Simulation summary

| Crystal | Space group | System | Theory | Remark | Result |
|---|---|---|---|---|---|
| TaSi2 | P6222, hexagonal | suspended (0001)-oriented film, 0.87 nm in thickness,, 4-layer slab at 300 K, current in the [10-10] direction | PBEsol on rescaled r2SCAN geometries | not checked against measurements | ballistic conductance per width G/W at -0.2 eV relative to the Fermi level 6.33 G₀/nm; ballistic conductance per width G/W at -0.1 eV relative to the Fermi level 6.24 G₀/nm; ballistic conductance per width G/W at +0.1 eV relative to the Fermi level 6.57 G₀/nm; ballistic conductance per width G/W at +0.2 eV relative to the Fermi level 6.22 G₀/nm |
| Re | P63/mmc | free-standing 1.05 nm thick (10-11) film, 10 atomic layers, both faces Re-terminated and cut 0.35 Å above the next layer, 300 K, current along [1-210] | PBEsol on rescaled r2SCAN geometries | not checked against measurements | ballistic conductance per width G/W at -0.2 eV relative to the Fermi level 16.2 G₀/nm; ballistic conductance per width G/W at -0.1 eV relative to the Fermi level 16.1 G₀/nm; ballistic conductance per width G/W at +0.1 eV relative to the Fermi level 15.4 G₀/nm; ballistic conductance per width G/W at +0.2 eV relative to the Fermi level 16.7 G₀/nm |
| Nb | Im-3m, cubic | suspended (110)-oriented film, 3.99 nm in thickness,, 17-layer slab at 300 K, current in the [1-1-1] direction | PBEsol + non-self-consistent spin-orbit coupling on rescaled r2SCAN geometries | not checked against measurements; a lower magnetic state may have been missed | ballistic conductance divided by width (Gb/W) 77.4 G₀/nm; area-normalized ballistic conductance 1.52 ×10¹⁵ S/m²; per-area ballistic conductance ratio (G/A)/(G/A)_bulk 0.792; conductivity relative to bulk at the same constant relaxation time 0.676 |
| Mo3Si | Pm-3n, cubic | suspended (100)-oriented film, 0.18 nm in thickness,, 1 atomic layer, both faces Mo/Si-terminated, T = 300 K, current along the less conductive in-plane <100> axis | r²SCAN | not checked against measurements; partly reconstructed from the ideal cut; magnetic here, unlike the bulk, perhaps spuriously; functionals differ widely on its moments | ballistic conductance per width G/W at -0.2 eV relative to the Fermi level 0.824 G₀/nm; ballistic conductance per width G/W at -0.1 eV relative to the Fermi level 0.247 G₀/nm; ballistic conductance per width G/W at +0.1 eV relative to the Fermi level 0.247 G₀/nm; ballistic conductance per width G/W at +0.2 eV relative to the Fermi level 0.880 G₀/nm |
| TaC | Fm-3m, cubic | suspended (110)-oriented film, 0.63 nm in thickness,, 4-layer slab at 300 K, current in the [1-10] direction | RPBE on rescaled r2SCAN geometries | not checked against measurements | ballistic conductance divided by width (Gb/W) 6.11 G₀/nm; area-normalized ballistic conductance 0.744 ×10¹⁵ S/m²; per-area ballistic conductance ratio (G/A)/(G/A)_bulk 0.703; conductivity relative to bulk at the same constant relaxation time 0.461 |
| WC | P-6m2, hexagonal | suspended (0001)-oriented film, 1.28 nm in thickness,, 9 atomic layers, W-terminated on both sides, ordered Cl adlayer of 6.8 atoms/nm² on the top surface, T = 300 K, transport along [1-100] | r²SCAN | not checked against measurements; the adsorbed atoms are so close that they probably repel and overlap | ballistic conductance divided by width (Gb/W) 5.75 G₀/nm; area-normalized ballistic conductance 0.348 ×10¹⁵ S/m²; per-area ballistic conductance ratio (G/A)/(G/A)_bulk 1.32; conductivity relative to bulk at the same constant relaxation time 1.06; ballistic conductance ratio G/G_clean (same crystallographic direction) 0.885 |
| Pt | Fm-3m, cubic | suspended (111)-oriented film, 1.13 nm in thickness,, thickness: 5 atomic layers, top-side adsorbate: ordered H at 7.5 atoms/nm², temperature: 300 K, transport direction: [10-1] | PBEsol + non-self-consistent spin-orbit coupling | not checked against measurements | ballistic conductance per width G/W at -0.2 eV relative to the Fermi level 20.3 G₀/nm; ballistic conductance per width G/W at -0.1 eV relative to the Fermi level 21.1 G₀/nm; ballistic conductance per width G/W at +0.1 eV relative to the Fermi level 16.7 G₀/nm; ballistic conductance per width G/W at +0.2 eV relative to the Fermi level 15.1 G₀/nm |
| Ag | Fm-3m, cubic | suspended (111)-oriented film, 0.71 nm in thickness,, thickness: 3 atomic layers, top-side adsorbate: ordered O at 6.9 atoms/nm², temperature: 300 K, transport direction: [10-1] | RPBE on rescaled r2SCAN geometries | not checked against measurements | ballistic conductance per width G/W at -0.2 eV relative to the Fermi level 3.94 G₀/nm; ballistic conductance per width G/W at -0.1 eV relative to the Fermi level 4.44 G₀/nm; ballistic conductance per width G/W at +0.1 eV relative to the Fermi level 4.89 G₀/nm; ballistic conductance per width G/W at +0.2 eV relative to the Fermi level 4.97 G₀/nm |
| Al3Hf | I4/mmm, tetragonal | suspended (001)-oriented film, 0.66 nm in thickness,, D0₂₂ phase, N = 3 layers, double-sided Al termination, 300 K, j ∥ [110] | PBEsol + non-self-consistent spin-orbit coupling on rescaled r2SCAN geometries | not checked against measurements | ballistic conductance per width G/W at -0.2 eV relative to the Fermi level 3.62 G₀/nm; ballistic conductance per width G/W at -0.1 eV relative to the Fermi level 3.71 G₀/nm; ballistic conductance per width G/W at +0.1 eV relative to the Fermi level 6.00 G₀/nm; ballistic conductance per width G/W at +0.2 eV relative to the Fermi level 6.26 G₀/nm |
| Ni | Fm-3m, cubic | suspended (111)-oriented film, 1 nm in thickness,, 5-layer slab at 300 K, current in the [10-1] direction | r2SCAN on rescaled PBEsol geometries | not checked against measurements | ballistic conductance divided by width (Gb/W) 19.4 G₀/nm; area-normalized ballistic conductance 1.50 ×10¹⁵ S/m²; per-area ballistic conductance ratio (G/A)/(G/A)_bulk 0.883; conductivity relative to bulk at the same constant relaxation time 0.954; majority-spin fraction of the ballistic conductance 39 % |
| Os | P63/mmc | free-standing 0.65 nm thick (0001) film, 3 atomic layers, with 7.7 O atoms/nm² adsorbed in an ordered layer on the top face, 300 K, current along [1-100] | r²SCAN | not checked against measurements | ballistic conductance divided by width (Gb/W) 8.84 G₀/nm; area-normalized ballistic conductance 1.06 ×10¹⁵ S/m²; per-area ballistic conductance ratio (G/A)/(G/A)_bulk 0.941; conductivity relative to bulk at the same constant relaxation time 0.653; ballistic conductance ratio G/G_clean (same crystallographic direction) 0.729 |
| NbSi2 | P6222 | free-standing 1.13 nm thick (10-11) film, 29 atomic layers, both faces Si-terminated and cut 0.67 Å above the next Si layer, 300 K, current along [1-210] | PBEsol + non-self-consistent spin-orbit coupling on rescaled r2SCAN geometries | not checked against measurements; partly reconstructed from the ideal cut | ballistic conductance divided by width (Gb/W) 2.32 G₀/nm; area-normalized ballistic conductance 0.159 ×10¹⁵ S/m²; per-area ballistic conductance ratio (G/A)/(G/A)_bulk 0.442; conductivity relative to bulk at the same constant relaxation time 0.221 |
| TiSi2 | Cmcm | free-standing 1.82 nm thick (110) film, 32 atomic layers, both faces Si-terminated and cut 0.40 Å above the next Si layer, 300 K, current along [1-10] | PBEsol on rescaled r2SCAN geometries | not checked against measurements | ballistic conductance divided by width (Gb/W) 4.65 G₀/nm; area-normalized ballistic conductance 0.199 ×10¹⁵ S/m²; per-area ballistic conductance ratio (G/A)/(G/A)_bulk 0.791; conductivity relative to bulk at the same constant relaxation time 0.510 |
| NbP | I41md, tetragonal | suspended (112)-oriented film, 1.09 nm in thickness,, 10-atomic-layer slab with inequivalent surfaces, ordered F overlayer adsorbed on the Nb-terminated top at a coverage of 3.4 atoms nm⁻², current in the [11-1] direction at 300 K | r²SCAN | not checked against measurements; magnetic here, unlike the bulk, perhaps spuriously; functionals differ widely on its moments | ballistic conductance per width G/W at -0.2 eV relative to the Fermi level 1.90 G₀/nm; ballistic conductance per width G/W at -0.1 eV relative to the Fermi level 2.09 G₀/nm; ballistic conductance per width G/W at +0.1 eV relative to the Fermi level 2.03 G₀/nm; ballistic conductance per width G/W at +0.2 eV relative to the Fermi level 2.55 G₀/nm |
| PtSi | Pnma, orthorhombic | suspended (010)-oriented film, 1.45 nm in thickness,, 8-layer slab at 300 K, current in the [001] direction | RPBE on rescaled r2SCAN geometries | not checked against measurements | ballistic conductance divided by width (Gb/W) 6.35 G₀/nm; area-normalized ballistic conductance 0.337 ×10¹⁵ S/m²; per-area ballistic conductance ratio (G/A)/(G/A)_bulk 0.877; conductivity relative to bulk at the same constant relaxation time 0.517 |
| Ta2Si | I4/mcm | free-standing 0.41 nm thick (100) film, 4 atomic layers, both faces Si-terminated, 300 K, current along [001] | PBEsol on rescaled r2SCAN geometries | not checked against measurements | ballistic conductance divided by width (Gb/W) 4.73 G₀/nm; area-normalized ballistic conductance 0.896 ×10¹⁵ S/m²; per-area ballistic conductance ratio (G/A)/(G/A)_bulk 1.79; conductivity relative to bulk at the same constant relaxation time 1.95 |
| Mo | Im-3m, cubic | suspended (110)-oriented film, 2.9 nm in thickness,, thickness: 13 atomic layers, top-side adsorbate: ordered F at 7.1 atoms/nm², temperature: 300 K, transport direction: [001] | r²SCAN | not checked against measurements | ballistic conductance per width G/W at -0.2 eV relative to the Fermi level 38.0 G₀/nm; ballistic conductance per width G/W at -0.1 eV relative to the Fermi level 39.2 G₀/nm; ballistic conductance per width G/W at +0.1 eV relative to the Fermi level 39.0 G₀/nm; ballistic conductance per width G/W at +0.2 eV relative to the Fermi level 40.0 G₀/nm |
| Ta2N | P-3m1, trigonal | suspended (01-11)-oriented film, 1.17 nm in thickness,, slab of 15 atomic planes cleaved to leave Ta 0.18 Å above the underlying N plane on each face, conduction along [2-1-10] at 300 K | r²SCAN | not checked against measurements | ballistic conductance divided by width (Gb/W) 10.3 G₀/nm; area-normalized ballistic conductance 0.680 ×10¹⁵ S/m²; per-area ballistic conductance ratio (G/A)/(G/A)_bulk 0.966; conductivity relative to bulk at the same constant relaxation time 0.673 |
| Pt2Si | I4/mmm, tetragonal | suspended (112)-oriented film, 1.22 nm in thickness,, 6-layer slab at 300 K, current in the [1-10] direction | RPBE on rescaled r2SCAN geometries | not checked against measurements | ballistic conductance per width G/W at -0.2 eV relative to the Fermi level 7.18 G₀/nm; ballistic conductance per width G/W at -0.1 eV relative to the Fermi level 6.99 G₀/nm; ballistic conductance per width G/W at +0.1 eV relative to the Fermi level 6.16 G₀/nm; ballistic conductance per width G/W at +0.2 eV relative to the Fermi level 6.55 G₀/nm |
| NbAs | I41md, tetragonal | suspended (100)-oriented film, 1.73 nm in thickness,, 10-layer slab at 300 K, current in the [010] direction | r²SCAN | not checked against measurements; magnetic here, unlike the bulk, perhaps spuriously; functionals differ widely on its moments | ballistic conductance divided by width (Gb/W) 3.15 G₀/nm; area-normalized ballistic conductance 0.141 ×10¹⁵ S/m²; per-area ballistic conductance ratio (G/A)/(G/A)_bulk 2.79; conductivity relative to bulk at the same constant relaxation time 1.15; majority-spin fraction of the ballistic conductance 47 % |
| OsSi | Pm-3m | free-standing 3.95 nm thick (110) film, 19 atomic layers, 300 K, current along [1-10] | PBEsol on rescaled r2SCAN geometries | not checked against measurements | ballistic conductance divided by width (Gb/W) 19.1 G₀/nm; area-normalized ballistic conductance 0.375 ×10¹⁵ S/m²; per-area ballistic conductance ratio (G/A)/(G/A)_bulk 0.798; conductivity relative to bulk at the same constant relaxation time 0.527 |
| Al2Sc | Fd-3m, cubic | suspended (110)-oriented film, 0.36 nm in thickness,, 3 atomic layers, Al-terminated on both sides, T = 300 K, transport along [1-10] | RPBE on rescaled r2SCAN geometries | not checked against measurements | ballistic conductance per width G/W at -0.2 eV relative to the Fermi level 5.43 G₀/nm; ballistic conductance per width G/W at -0.1 eV relative to the Fermi level 4.80 G₀/nm; ballistic conductance per width G/W at +0.1 eV relative to the Fermi level 2.89 G₀/nm; ballistic conductance per width G/W at +0.2 eV relative to the Fermi level 2.38 G₀/nm |
| CuAl2 | I4/mcm, tetragonal | suspended (110)-oriented film, 3.11 nm in thickness,, 29 atomic planes, both surfaces truncated at the Al plane 1.35 Å above the next Al plane, ordered array of 4.9 N adatoms per nm² on the upper surface, current in the [001] direction at 300 K | RPBE on rescaled r2SCAN geometries | not checked against measurements | ballistic conductance per width G/W at -0.2 eV relative to the Fermi level 26.2 G₀/nm; ballistic conductance per width G/W at -0.1 eV relative to the Fermi level 25.8 G₀/nm; ballistic conductance per width G/W at +0.1 eV relative to the Fermi level 25.8 G₀/nm; ballistic conductance per width G/W at +0.2 eV relative to the Fermi level 26.1 G₀/nm |
| W2N | I41/amd, tetragonal | suspended (101)-oriented film, 1.13 nm in thickness,, 18-atomic-layer slab, W-terminated on both sides, each cut 0.94 Å above the next N/W layer, transport along [010] at 300 K | PBEsol on rescaled r2SCAN geometries | not checked against measurements; functionals differ widely on its moments | ballistic conductance per width G/W at -0.2 eV relative to the Fermi level 6.74 G₀/nm; ballistic conductance per width G/W at -0.1 eV relative to the Fermi level 6.08 G₀/nm; ballistic conductance per width G/W at +0.1 eV relative to the Fermi level 7.11 G₀/nm; ballistic conductance per width G/W at +0.2 eV relative to the Fermi level 6.02 G₀/nm |
| Nb3Al | Pm-3n, cubic | suspended (100)-oriented film, 0.98 nm in thickness,, transport at 300 K along the in-plane <100> axis of higher resistivity, slab of 7 atomic layers ending in Al/Nb planes on both sides | PBEsol on rescaled r2SCAN geometries | not checked against measurements; functionals differ widely on its moments | ballistic conductance divided by width (Gb/W) 6.34 G₀/nm; area-normalized ballistic conductance 0.508 ×10¹⁵ S/m²; per-area ballistic conductance ratio (G/A)/(G/A)_bulk 0.525; conductivity relative to bulk at the same constant relaxation time 0.353 |
| ScAl | Pm-3m, cubic | suspended (100)-oriented film, 0.51 nm in thickness,, 3 atomic layers, Al-terminated on both sides, T = 300 K, transport along [011] | r²SCAN | not checked against measurements; another spin state competes | ballistic conductance per width G/W at -0.2 eV relative to the Fermi level 6.47 G₀/nm; ballistic conductance per width G/W at -0.1 eV relative to the Fermi level 5.86 G₀/nm; ballistic conductance per width G/W at +0.1 eV relative to the Fermi level 4.39 G₀/nm; ballistic conductance per width G/W at +0.2 eV relative to the Fermi level 3.76 G₀/nm |
| Rh | Fm-3m, cubic | suspended (110)-oriented film, 1.21 nm in thickness,, thickness: 9 atomic layers, top-side adsorbate: ordered F at 9.8 atoms/nm², temperature: 300 K, transport direction: [1-10] | RPBE on rescaled r2SCAN geometries | not checked against measurements; functionals differ widely on its moments | ballistic conductance divided by width (Gb/W) 23.0 G₀/nm; area-normalized ballistic conductance 1.45 ×10¹⁵ S/m²; per-area ballistic conductance ratio (G/A)/(G/A)_bulk 0.643; conductivity relative to bulk at the same constant relaxation time 0.445; ballistic conductance ratio G/G_clean (same crystallographic direction) 0.867 |
| PdSi | Pnma, orthorhombic | suspended (100)-oriented film, 1.12 nm in thickness,, slab of 16 atomic planes cleaved to leave Si 0.97 Å above the underlying Pd plane on each face, conduction along [001] at 300 K | r²SCAN | not checked against measurements | ballistic conductance divided by width (Gb/W) 5.30 G₀/nm; area-normalized ballistic conductance 0.367 ×10¹⁵ S/m²; per-area ballistic conductance ratio (G/A)/(G/A)_bulk 0.804; conductivity relative to bulk at the same constant relaxation time 0.410 |
| IrSi | Pnma | free-standing 3.14 nm thick (001) film, 40 atomic layers, both faces Si-terminated and cut 0.89 Å above the next Ir layer, 300 K, current along [100] | r²SCAN | not checked against measurements | ballistic conductance per width G/W at -0.2 eV relative to the Fermi level 7.59 G₀/nm; ballistic conductance per width G/W at -0.1 eV relative to the Fermi level 6.39 G₀/nm; ballistic conductance per width G/W at +0.1 eV relative to the Fermi level 5.37 G₀/nm; ballistic conductance per width G/W at +0.2 eV relative to the Fermi level 5.57 G₀/nm |
| TaP | I41md | free-standing 1.14 nm thick (001) film, 8 atomic layers, unlike faces with the top one Ta-terminated, with 9 H atoms/nm² adsorbed in an ordered layer on the top face, 300 K, current along the more conductive in-plane <100> axis | PBEsol on rescaled r2SCAN geometries | not checked against measurements | ballistic conductance per width G/W at -0.2 eV relative to the Fermi level 8.23 G₀/nm; ballistic conductance per width G/W at -0.1 eV relative to the Fermi level 8.45 G₀/nm; ballistic conductance per width G/W at +0.1 eV relative to the Fermi level 5.78 G₀/nm; ballistic conductance per width G/W at +0.2 eV relative to the Fermi level 4.78 G₀/nm |
| ZrSi2 | Cmcm | free-standing 1.83 nm thick (001) film, 10 atomic layers, 300 K, current along [100] | RPBE on rescaled r2SCAN geometries | not checked against measurements | ballistic conductance per width G/W at -0.2 eV relative to the Fermi level 8.02 G₀/nm; ballistic conductance per width G/W at -0.1 eV relative to the Fermi level 7.24 G₀/nm; ballistic conductance per width G/W at +0.1 eV relative to the Fermi level 4.63 G₀/nm; ballistic conductance per width G/W at +0.2 eV relative to the Fermi level 3.54 G₀/nm |
| Pd2Si | P-62m, hexagonal | suspended (0001)-oriented film, 1.25 nm in thickness,, 7-atomic-layer slab, Pd/Si-terminated on both sides with an as-cut spacing of 1.75 Å to the next Pd/Si layer, transport along [1-100] at 300 K | PBEsol + non-self-consistent spin-orbit coupling on rescaled r2SCAN geometries | not checked against measurements | ballistic conductance per width G/W at -0.2 eV relative to the Fermi level 4.83 G₀/nm; ballistic conductance per width G/W at -0.1 eV relative to the Fermi level 4.23 G₀/nm; ballistic conductance per width G/W at +0.1 eV relative to the Fermi level 4.59 G₀/nm; ballistic conductance per width G/W at +0.2 eV relative to the Fermi level 5.18 G₀/nm |